First-principles data

luzonite-type In0.25Ga0.75As, tin-on-gallium substitution, substitution level 1/12
functional: AM05
remark: doubtful: it includes the strain energy of another functional's geometry
energy of substitution: 1.20 eV

BiSb3Se6, tin-on-antimony substitution (site 1 of 3) in a sheet, substitution level 1/6
functional: GGA-PBEsol
energy of substitution: -0.05 eV

ordered Sc0.5Al0.5N (space group R-3m, #166), germanium-on-aluminum substitution, substitution level 1/7
functional: PET-MAD-S 1.6+D3(BJ) (machine-learned potential)
energy of substitution: 3.51 eV

BiTe (bismuth monotelluride) (space group P-3m1, #164), sulfur-on-tellurium substitution (site 3 of 3), substitution level 1/18
functional: DFT-LDA
remark: doubtful: it includes the strain energy of another functional's geometry
energy of substitution: -0.06 eV

HfTa2C3 (space group I4/mmm, #139), manganese-on-hafnium substitution, substitution level 1/5
functional: SevenNet-0 (machine-learned potential)
energy of substitution: 3.12 eV

Nb (columbium), substitutional tungsten atom, substitution level 1/32
functional: PET-OMat-S (machine-learned potential)
energy of substitution: 0.00 eV

CuAl7 (space group P2/m, #10), tin-on-aluminum substitution (site 2 of 5), substitution level 1/28
functional: PET-OMat-S (machine-learned potential)
energy of substitution: 0.80 eV

rock-salt HfN (space group Fm-3m), S substituting for N, 1 in 16
functional: GGA-PBE
remark: doubtful
energy of substitution: 2.90 eV

zinc blende Si0.5Ge0.5, antimony-on-germanium substitution, substitution level 1/16
functional: PET-MAD-S 1.6 (machine-learned potential)
energy of substitution: 0.74 eV

ordered In0.5Ga0.5As0.5Sb0.5 (space group P3m1, #156), silicon-on-arsenic substitution, substitution level 1/9
functional: DFT-LDA
energy of substitution: 0.46 eV

MgZnSiO4 (space group Imma, #74), aluminum-on-silicon substitution, substitution level 1/8
functional: r2SCAN meta-GGA
energy of substitution: 0.47 eV

tetragonal yttrium(III) phosphate, nitrogen-on-oxygen substitution, substitution level 1/24
functional: SevenNet-0+D3(BJ) (machine-learned potential)
energy of substitution: 5.14 eV

TiSeTe, antimony-on-tellurium substitution in a sheet, substitution level 1/12
functional: PET-OMat-S (machine-learned potential)
energy of substitution: 0.95 eV

TaSnSe4 (space group P-3m1, #164), iodine-on-selenium substitution (next to 3 Sn), substitution level 1/16
functional: DFT-LDA
remark: doubtful: it includes the strain energy of another functional's geometry
energy of substitution: 0.05 eV

YPtBi (yttrium platinum bismuth) (space group F-43m, #216), silicon-on-bismuth substitution, substitution level 1/8
functional: SCAN
remark: doubtful: it includes the strain energy of another functional's geometry
energy of substitution: 0.61 eV

ordered PbS0.5Se0.5 (space group Pmmn, #59), nitrogen-on-selenium substitution, substitution level 1/8
functional: GGA-PBEsol
remark: doubtful: it includes the strain energy of another functional's geometry
energy of substitution: 3.08 eV

Mo3InSe3 (space group P63/m, #176), bismuth-on-indium substitution, substitution level 1/4
functional: GGA-PBEsol
remark: doubtful: it includes the strain energy of another functional's geometry
energy of substitution: 1.82 eV

Ti4Mo4C5 (space group Cm), Hf substituting for Ti (site 2 of 3), 1 in 8
functional: r2SCAN meta-GGA
energy of substitution: 0.13 eV

ordered Hf0.8Ti0.2C (space group C2/m, #12), manganese-on-hafnium substitution (site 2 of 2), substitution level 1/12
functional: GGA-PBEsol
energy of substitution: 3.59 eV

B2 TiRu, scandium-on-titanium substitution, substitution level 1/16
functional: r2SCAN meta-GGA
remark: doubtful
energy of substitution: 0.36 eV

HfSe2 (space group P-3m1), As substituting for Se, under -0.75% of biaxial strain in the (0001) plane, 1 in 18
functional: DFT-LDA
remark: doubtful: it includes the strain energy of another functional's geometry
energy of substitution: 1.86 eV

LiFe2ZnAs2 (space group P4mm, #99), copper-on-lithium substitution, substitution level 1/4
functional: GGA-PBE
energy of substitution: 1.14 eV

Si4C3Ge (space group P-43m, #215), gallium-on-silicon substitution, substitution level 1/32
functional: r2SCAN+D3(BJ)
energy of substitution: 0.95 eV

ordered Sn0.125Ge0.625Si0.25 (space group P3m1, #156), arsenic-on-silicon substitution (site 2 of 2), substitution level 1/8
functional: DFT-LDA
energy of substitution: 0.32 eV

ordered In0.25Ga0.25Al0.5P (space group R3m, #160), lead-on-aluminum substitution (site 1 of 2), substitution level 1/8
functional: DFT-LDA
remark: doubtful: it includes the strain energy of another functional's geometry
energy of substitution: 2.48 eV

inverse spinel magnesium gallium oxide (space group Imma, #74), tin-on-gallium substitution (4-fold site), substitution level 1/16
functional: MACE-MPA-0 (machine-learned potential)
energy of substitution: 1.49 eV

SnGe2SeTe2 (space group P3m1, #156), sulfur-on-selenium substitution, substitution level 1/4
functional: LAK
remark: doubtful: it includes the strain energy of another functional's geometry
energy of substitution: -0.11 eV

Li3TlTe3 (space group Pm-3m, #221), mercury-on-thallium substitution, substitution level 1/4
functional: MACE-MPA-0 (machine-learned potential)
energy of substitution: 0.22 eV

In2Ga4P3As3 (space group P3m1, #156), tin-on-indium substitution (next to 4 As), substitution level 1/6
functional: GGA-PBE
remark: doubtful
energy of substitution: 0.71 eV

ThNi2Ge2 (space group I4/mmm, #139), lead-on-germanium substitution, (001) biaxial strain ε∥ = +0.75% (ordered-cell indexing), 1 of 10 sublattice sites
functional: rev-vdW-DF2
remark: doubtful: it includes the strain energy of another functional's geometry
energy of substitution: 1.56 eV

Ga3Al3AsSb5 (space group P1, #1), tellurium-on-antimony substitution (site 3 of 5), substitution level 1/10
functional: DFT-LDA
remark: doubtful
energy of substitution: 0.02 eV

FePd (iron palladium) (space group R-3m, #166), cobalt-on-iron substitution, substitution level 1/16
functional: PET-OMat-S (machine-learned potential)
energy of substitution: 0.11 eV